Simulation summary

r2SCAN+rVV10 gives an inhibitor layer of pinacolborane (bound by HBpin → BC6H12O2* + ½ H2) on bare Ru(0001) slab (1.57 nm² supercell, coverage of 0.6 molecules/nm²) a mean Bader charge of a molecule's largest adsorbed fragment of -0.15 e.